DFT results

Within DFT-HSE06, the neutral Hf_i defect in HfZr2 [#191] (Zr-rich limit, 36-atom supercell) (remark: doubtful: it includes the strain energy of another functional's geometry) is found to have a defect formation energy of 5.21 eV. Within rev-vdW-DF2, an isolated sheet of MoReS4 [#12] (N = 2 layers) is found to have a cleavage energy of 0.37 J/m^2.